Simulation summary

- TiFePb (space group Cmcm): PBEsol+DMFT largest lasting moment of a d shell in the paramagnet 0.705 μB, largest instantaneous moment of a d shell 1.878 μB, mass enhancement of the quasiparticles 1.717
- IrPdNi4Ge4Si2 (space group I4mm): hybrid DFT (HSE06) theoretical band gap 0.0 eV